When the band of the antisymmetric Si-O stretch of O bonded to two Si (one mode per cell) at the reacting site after the step O-H* + SiMe2(NMe2)2 → O-SiMe2(NMe2)* + HNMe2 on (101)-oriented alpha-cristobalite SiO2 with 4.9 Q3 Si-OH surface sites per nm² (1.6 nm² per periodic cell) is calculated with GGA-PBEsol (remark: the product may have lower forms), the average length of the stretching bonds is 1.631 angstrom.
When the band of the symmetric As-H stretch of AsH2 bonded to Ge (one mode per cell) at the reacting site after the step AsH3(g) + H* → AsH2* + H2(g) (at a surface Ge atom) on Ge(111) covered with adsorbed H (1.2 nm² per periodic cell) is calculated with r²SCAN+rVV10 (remark: the product may have lower forms), the average length of the stretching bonds is 1.523 angstrom and the interatomic force constant along the bond axis, from the Cartesian Hessian is 16.6 eV/Å².
We ran rev-vdW-DF2 on the band of the Al-O stretch of OH bonded to two Al (one mode per cell) at the reacting site after the step O-H* + MoCl5 → O-MoCl4* + HCl on hydroxylated α-Al2O3(0001), with 15.3 bridging OH per nm² (1.4 nm² cell) (remark: the product may have lower forms) and found that its average length of the stretching bonds is 1.797 angstrom.
When the band of the antisymmetric N-H stretch of NH2 bonded to Hf (one mode per cell) at the reacting site after the step N-HfCl3* + NH3 → N-HfCl2(NH2)* + HCl (earlier: HfCl4 binds at N-H and loses Cl as HCl) on β-Si3N4(0001) (NH2: 6.0 nm⁻², NH: 6.0 nm⁻²) (1.5 nm² per periodic cell) is calculated with rev-vdW-DF2 (remark: the product may have lower forms), the average length of the stretching bonds is 1.026 angstrom.
When the band of the antisymmetric Si-H stretch of SiH3 bonded to Ge (2 modes per cell) at the reacting site after the step SiH4(g) → SiH3* + H* (at neighbouring atoms of two dimers in one row (bare Si and bare Ge)) on clean Si(001)-2×1 (2.4 nm² cell) is calculated with rev-vdW-DF2 (remark: the product may have lower forms), the average length of the stretching bonds is 1.495 angstrom.
When the band of the O-H stretch of weakly hydrogen-bonded OH bonded to three In (the higher in wavenumber of 2 such; one mode per cell) at the reacting site after the step O-H* + HfCl4 → O-HfCl3* + HCl on hydroxylated bixbyite In2O3(111) surface with 3.4 bridging OH/nm² (1.8 nm² per periodic cell) is calculated with GGA-PBEsol (remark: the product may have lower forms), the average length of the stretching bonds is 0.988 angstrom.
We ran r²SCAN+rVV10 on the band of the antisymmetric Mo-O stretch of O bonded to Mo and Zn (one mode per cell) at the reacting site after the step O-H* + MoO2Cl2 → O-MoO2Cl* + HCl on hydroxylated wurtzite ZnO(0001) (5.6 bridging OH/nm²) (1.1 nm² per periodic cell) (remark: the slab has an unscreened polarization field; the product may have lower forms) and found that its average length of the stretching bonds is 1.784 angstrom and its interatomic force constant along the bond axis, from the Cartesian Hessian is 31.2 eV/Å².
When the band of the Si-H stretch of SiH3 bonded to Si (3 modes per cell) at the reacting site after the step SiH2(g) + H* → SiH3* (at a surface Si atom at a step's edge; with very narrow terraces) on H-covered 4H-SiC(000-1) with bilayer steps (2.6 nm² cell) is calculated with GGA-PBEsol (remark: the product may have lower forms), the average length of the stretching bonds is 1.504 angstrom.
When the band of the Hf-Cl stretch of Cl bonded to Hf (one mode per cell) at the reacting site after the step HfCl4 → HfCl3* + Cl* on (-111)-oriented monoclinic HfO2 with a bare surface (1.3 nm² per periodic cell) is calculated with GGA-PBEsol (remark: the product may have lower forms), the average length of the stretching bonds is 2.307 angstrom.
We ran GGA-PBEsol on the band of the C-H stretch of CH2 bonded to C and N (the 3rd highest in wavenumber of 3 such; 4 modes per cell) at the reacting site after the step N-H* + Hf(NEtMe)4 → N-Hf(NEtMe)3* + HNEtMe on AlN(10-10) surface with each top-layer Al capped by one NH2 and each top-layer N by one H (0.9 nm² per periodic cell) (remark: the product may have lower forms) and found that its average length of the stretching bonds is 1.118 angstrom.